{"compound": "Mg in place of one Mo atom 2.5 Å below the Mo(111) surface", "method": "rev-vdW-DF2", "perpendicular height of magnesium measured from the outermost atoms of the clean surface [Å]": -2.50, "Mg offset from the lattice site [Å]": 0.05, "nearest-neighbor Mg–Mo distance [Å]": 2.66, "Mg Bader charge [e]": 1.47, "largest shift in a host atom's position [Å]": 0.16}